Computed values

Formula	System	Theory	Remark	¹¹⁵In NQCC (C_Q) [MHz]
underdense amorphous InGaZnO₄ of density 5.53 g/cm³	In atom (bonded to 5 O; to 6 O without the defect; 2.40 Å from the defect) at an O vacancy (charge +2; the missing O was bonded to 2 In and 1 Ga; nearest metals In at 2.2 Å, Ga at 2.3 Å, In at 2.4 Å, In at 3.3 Å and Ga at 3.6 Å)	HSE06 on r²SCAN geometries	such values missed their lab check, which had only other elements; a learned potential made the glass	-197